Simulation summary

Formula  Symmetry  Functional  Result
CdCrPa2O8  I-4, tetragonal  r2SCAN  Pa 5f electron count per atom (filled states) 1.4; band center ε_5f − E_VBM of occupied Pa states -3.11 eV; O 2p electron count per atom (filled states) 4.7; band center ε_2p − E_VBM of occupied O states -3.42 eV
KF  Pm-3m  r²SCAN + SOC  spin-splitting energy ΔE (VB) 0.00 meV; α (VB spin splitting) 0.00 eV Å; CB spin splitting 0.00 meV; k-linear conduction-band spin-splitting coefficient 0.00 eV Å
ErWC2  Pnma, orthorhombic  r2SCAN  mean ε2 over 800–2500 nm (interband only, no Drude term) 25
Pu  P63/mmc, hexagonal  r2SCAN  R(450 nm) 64 %; R(550 nm) 64 %; R(633 nm) 68 %; R(650 nm) 68 %
Cd3MnI8  R-3m  r²SCAN+U+rVV10  maximum sphere-projected spin moment 4.64 μ_B
TaNb2Rh3  P4/mmm  r2SCAN  R(450 nm) 60 %; R(550 nm) 63 %; R(633 nm) 59 %; R(650 nm) 58 %
PbZrO3  P4mm, tetragonal  r2SCAN  splitting of the top two valence bands 0.70 eV
Y2Rh3IrP4  P-4m2, tetragonal  r2SCAN  R(450 nm) 43 %; R(550 nm) 47 %; R(633 nm) 48 %; R(650 nm) 50 %
SrRuIr2Ga4  R-3m, rhombohedral  r2SCAN  mean atomic volume 17.7 Å³ per atom
Y2MoTe3O12  Pnma, orthorhombic  r²SCAN+rVV10  electron effective mass 2.20 m_e
CaLaGa3S7  P21  r2SCAN  K0 53 GPa
K2NaGdCl6  Fm-3m  r²SCAN+rVV10 shifted to the HSE06 gap  direct-transition absorption onset at α = 10 × 10⁴ cm⁻¹ 7.40 eV; linear absorption coefficient (direct transitions, 589 nm) 0.00 per μm; ideal solar conversion efficiency of a 0.5 micron thick PV cell without phonon-assisted absorption 0.0 %
YTaIr  Imma  r2SCAN  principal component of the electric field gradient at the yttrium site 6.28 ×10²¹ V/m²; Y-site field-gradient asymmetry parameter 0.36; principal component of the electric field gradient at the tantalum site 22.5 ×10²¹ V/m²; Ta-site field-gradient asymmetry parameter 0.85; magnitude of CQ(Ta) 1727 MHz; highest-frequency Ta NQR line 341 MHz
AgBiPdF6  P42nm, tetragonal  r2SCAN  mean Ag Bader volume 20.1 Å³; mean Bi Bader volume 18.1 Å³; mean Pd Bader volume 15.5 Å³; mean F Bader volume 15.8 Å³
Y2Ni3Si  P63/mmc  r2SCAN  bare intraband plasma frequency ħω_p 3.06 eV; lowest unscreened intraband plasma energy over electric-field directions 2.52 eV; lowest plasmon excitation energy 15.68 eV; solar absorptivity of the opaque material 42 %; VLT (10 nm film) 21 %; width of the hyperbolic frequency range 0.00 eV
CuAl(SO4)2  C2/m, monoclinic  r2SCAN  magnitude of CQ(Al) 1.55 MHz; highest-frequency Al NQR line 0.465 MHz; principal component of the electric field gradient at the sulfur site -2.04 ×10²¹ V/m²; S-site field-gradient asymmetry parameter 1; magnitude of CQ(S) 3.42 MHz; highest-frequency S NQR line 1.98 MHz